Calculated properties

When Y₆InGe₂Se₃ in C2/m is calculated with r²SCAN+rVV10, the ΔEf is -1.5 eV/atom.
We ran r²SCAN on Sr2GdIrO6 in P21/c and found that its Sr-4d N(EF) per eV per Sr atom is 0.045, its Gd-5d N(EF) per eV per Gd atom is 0.10, its Gd-4f N(EF) per eV per Gd atom is 0.025, its Ir-5d N(EF) per eV per Ir atom is 1.71 and its O-2p N(EF) per eV per O atom is 0.18.
When ScPd₆Te in P4/mmm is calculated with r²SCAN, the bulk modulus B0 is 150 GPa.
We ran HSE06 on O3-type NaCrS₂ and found that its calculated band-gap energy is 2.4 eV.